orthorhombic antipolar Hf₀.₅Zr₀.₅O₂ (space group No. 61, Pbca) containing titanium on 12.5% of its cation sites (in-plane lattice fixed to the polar phase's (111) plane at -2% biaxial strain, most stable orientation of this phase, one Hf₁₄Zr₁₄Ti₄O₆₄ special quasirandom structure) was studied in PBEsol (remark: not checked against measurements), where its energy referenced to the polar Pca21 film equals -16.3 meV per formula unit.

the P21/c monoclinic phase of Hf₀.₅Zr₀.₅O₂ with Ce dopants occupying 12.5% of cation sites (in-plane lattice fixed to the polar phase's (001) plane at +2% biaxial strain, most stable orientation of this phase, one Hf₁₄Zr₁₄Ce₄O₆₄ special quasirandom structure) was studied in PBEsol (remark: not checked against measurements), where its energy referenced to the polar Pca21 film equals -61.7 meV per formula unit.

Within LDA, tetragonal P42/nmc HfO₂ with Sc substituting 6.25% of the cation sites and charge-compensating vacancies on 1.56% of the O sites (in-plane lattice fixed to the polar phase's (111) plane at -3% biaxial strain, most stable orientation of this phase, one Hf₃₀Sc₂O₆₃ special quasirandom structure) (remark: the same calculation in r2SCAN+rVV10 missed its lab check; the tetragonal cell is distorted, and is tetragonal only on average) is found to have an energy referenced to the polar Pca21 film of -31.7 meV per formula unit.

polar orthorhombic (Pca21) HfO2 with N on 3.12% of the anion sites and compensating vacancies on 1.56% of the O sites (clamped to the polar phase's (111) plane at +2% biaxial strain, in its own lowest orientation, Hf32O61N2 cell) was studied in PBEsol (remark: not checked against measurements), where its energy referenced to the polar Pca21 film equals 0.0 meV per formula unit.

monoclinic (P21/c) Hf0.5Zr0.5O2 with Y on 12.5% of the cation sites and compensating vacancies on 3.12% of the O sites (clamped to the polar phase's (001) plane at -2% biaxial strain, in its own lowest orientation, one quasi-random Hf14Zr14Y4O62 cell) was studied in PBEsol (remark: not checked against measurements), where its energy referenced to the polar Pca21 film equals -11.2 meV per formula unit.

antipolar orthorhombic (Pbca) Hf₀.₅Zr₀.₅O₂ doped with 3.12 cat.% Ba, charge-compensated by oxygen vacancies on 1.56% of the O sites (in-plane lattice fixed to the polar phase's (111) plane at 0% biaxial strain, most stable orientation of this phase, one Zr₁₆Hf₁₅BaO₆₃ special quasirandom structure) was studied in LDA (remark: not checked against measurements), where its energy referenced to the polar Pca21 film equals -14.6 meV per formula unit.

monoclinic (P21/c) HfO2 with La on 6.25% of the cation sites and compensating vacancies on 1.56% of the O sites (clamped to the polar phase's (001) plane at -3% biaxial strain, in its own lowest orientation, one quasi-random Hf30La2O63 cell) was studied in r²SCAN (remark: not checked against measurements), where its energy referenced to the polar Pca21 film equals -22.2 meV per formula unit.

monoclinic (P21/c) HfO2 with Sn on 6.25% of the cation sites (clamped to the polar phase's (111) plane at -2% biaxial strain, in its own lowest orientation, one quasi-random Hf30Sn2O64 cell) was studied in PBEsol (remark: not checked against measurements; the monoclinic phase is strongly distorted), where its energy referenced to the polar Pca21 film equals -7.6 meV per formula unit.